Computed values

| Compound | Space group | Case | Method | Remark | Result |
|---|---|---|---|---|---|
| W5MoAlNi | Pmm2 | - | HSE | - | computed energy band gap 0.00 eV |
| LaY4Au5 (110) | P4/mmm | 5.0 Å thick layer | r²SCAN | - | average nearest-neighbour interatomic distance 2.906 Å; film thickness (nucleus to nucleus) 2.871 Å; minimum atomic pair distance r_min 2.868 Å |
| Fe2Ga2S5 | P-3m1 | two-dimensional (2D) nanosheet, layer number N = 1 | SevenNet-0 (machine-learned potential) | not the ground state; doubtful: it includes the strain energy of another functional's geometry | ΔHf -0.44 eV per atom |
| Lu3Sc3Ru4Al2 | I4/mmm | - | PET-OMAD-S (machine-learned potential) | - | ΔHf -0.49 eV per atom |
| CN (010) | Pnnm | 10.6 Å thick layer | r²SCAN | - | surface energy 2.25 J/m2 |
| SmPdP | P63/mmc | - | HSE | - | average DOS within approximately ±0.2 eV of the Fermi level 0.967 states/eV per atom; spin polarization around the Fermi energy 90.34 %; highest spin magnetic moment among all atomic sites 5.194 Bohr magnetons |
| Sr2CaAu2 | P4/mbm | Ca-site Ta (TaCa), substituted fraction x = 1/6 | r²SCAN | - | unit-cell edge length a 8.115 Å; c lattice constant 4.559 Å; average distance from the dopant site to its 4 nearest neighbors 2.798 Å; relative variation of the volume per atom -1.865 % |
| MnFeGe | Pmmn | - | DFT-LDA | - | average DOS within approximately ±0.2 eV of the Fermi level 0.691 states/eV per atom; spin polarization around the Fermi energy -39.64 %; highest spin magnetic moment among all atomic sites 2.710 Bohr magnetons |
| Ti6Pt7Al16 | Fm-3m | - | GGA-PBEsol | - | average DOS within approximately ±0.4 eV of the Fermi level 0.341 states/eV per atom |
| TaNb6Ru7 | P-1 | - | BEEF-vdW | - | average DOS within approximately ±0.4 eV of the Fermi level 0.580 states/eV per atom |
| ScGeBiTe4 | R3m | - | HSE | - | computed min. direct gap 1.210 eV |
| MgAlNO | Pca21 | Ga substituting for Al, 6.25% Ga | HSE | - | computed widest DOS gap near the Fermi level EF 4.280 eV; computed electronic gap between occupied and empty levels 4.280 eV |